When Pt3Nb in #221 is calculated with RPA@PBEsol (remark: doubtful: it includes the strain energy of another functional's geometry), the energy of formation is -0.56 eV per atom.

When RhIrCa2N2 in #47 is calculated with HSE03+SOC, the calculated band gap is 0.00 eV.

When WNbSSe3 in #156 ((0001) in-plane biaxial strain of +1.6%, no out-of-plane cell relaxation) is calculated with r2SCAN+D3(BJ), the lowest optical phonon at the zone centre (negative if imaginary) is 21.53 cm⁻¹.

We ran r2SCAN+D3(BJ) on SnTaSSe3 in #156 and found that its density of states within about 0.2 eV of the Fermi level is 0.517 states/eV per atom.

When Co2C in #58 ((001)-plane biaxial strain: -2.25%) is calculated with PET-OMat-S (machine-learned potential), the energy relative to the unstrained cell is 12.01 meV/atom and the mean in-plane stress, positive in tension is -9.759 GPa.

We ran DFT-r2SCAN on Al2Co7 in #164 and found that its lowest optical phonon at the zone centre (negative if imaginary) is 140.7 cm⁻¹.

We ran vdW-DF3-opt1 on Sc2Te3 in C2/c and found that its density of states within about 0.2 eV of the Fermi level is 0.043 states/eV per atom.

We ran DFT-PBEsol on SnCu2Ti in #123 and found that its calculated band gap is 0.00 eV.

We ran DFT-PBEsol on VLiN2 in #122 and found that its volume is 11.1 Å³ per atom.

When BiIn2SbTe6 in Cm is calculated with r2SCAN+D3(BJ), the lowest optical phonon at the zone centre (negative if imaginary) is 36.03 cm⁻¹.

When IrPdSi in F-43m is calculated with PET-OMat-S (machine-learned potential), the bulk modulus is 205 GPa.

We ran PET-OMat-S (machine-learned potential) on VCu3S3Se in #160 and found that its volume is 20.4 Å³ per atom.

When Pt2Rh3Al5 in P4/mmm is calculated with DFT-PBEsol (remark: doubtful: the cell is unstable against strain in DFT), the elastic constant C11 is 200.6 GPa, the elastic constant C12 is 264.7 GPa, the elastic constant C13 is 145.7 GPa, the elastic constant C33 is 358.2 GPa and the elastic constant C44 is 101.7 GPa.

When WZrNb in #74 is calculated with DFT-PBEsol, the lowest optical phonon at the zone centre (negative if imaginary) is 59.44 cm⁻¹, the electron-phonon coupling constant λ is 0.446 and the electrons' mean free path at 300 K is 3.901 nm.

We ran DFT-HSE06 on Cd5Hg2S6Se in Imm2 (+2% uniaxial strain along [100]) and found that its volume is 26.2 Å³ per atom.

We ran DFT-r2SCAN on VCo in #123 and found that its lattice constant a is 2.578 Å, its lattice constant c is 3.433 Å, its density is 7.996 g/cm³, its mean distance to the nearest neighbour is 2.504 Å and its mean distance from V to its 12 nearest neighbours is 2.529 Å.

We ran SOGGA on CsZnBiBr6 in P312 and found that its volume is 38.4 Å³ per atom.

When NiPdW in #63 is calculated with DFT-r2SCAN, the volume is 13.5 Å³ per atom.

We ran DFT-r2SCAN on Hf2S in #194 (remark: without LO-TO splitting) and found that its top optical phonon is 317 cm⁻¹.

When AlInZnS4 in #82 is calculated with OFR2, the hole mass (harmonic mean over directions) is 0.526 m_e.

We ran DFT-PBEsol on AlPS3Se in #1 ((001)-plane biaxial strain: -0.8%) and found that its lowest optical phonon at the zone centre (negative if imaginary) is 76.62 cm⁻¹, its mean electronic relative permittivity is 5.931 and its long-wavelength refractive index (mean over directions) is 2.435.

We ran r2SCAN+D3(BJ)-ATM on RhPt5 in P2/m and found that its density of states within about 0.4 eV of the Fermi level is 1.499 states/eV per atom.

We ran DFT (LDA) on wurtz-kesterite ZnAg2SiS4 (uniaxial ε_[001] = -3%, ε_⊥ = 0) and found that its energy relative to the unstrained cell is 5.956 meV/atom and its uniaxial stress, positive in tension is -3.199 GPa.

We ran DFT-r2SCAN on Al3In5As8 in #8 and found that its lowest optical phonon at the zone centre (negative if imaginary) is 40.31 cm⁻¹.